DFT results

Compound	Symmetry	System	Method	Interatomic distance for the most elongated Si–Si neighbor pair under 0% tensile strain [angstrom]	Interatomic distance for the most elongated Si–Si neighbor pair under 1% tensile strain [angstrom]	Interatomic distance for the most elongated Si–Si neighbor pair under 2.5% tensile strain [angstrom]	Interatomic distance for the most elongated Si–Si neighbor pair under 5% tensile strain [angstrom]	Interatomic distance for the most elongated Si–Si neighbor pair under 7.5% tensile strain [angstrom]	Interatomic distance for the most elongated Si–Si neighbor pair under 10% tensile strain [angstrom]
Si	Fd-3m	ordered alloy with In on 1 of 16 Si sites, neutral Si15In cell of symmetry F-43m, in tension along [111], other stresses relaxed	r²SCAN	2.389	2.404	2.427	2.474	2.529	2.594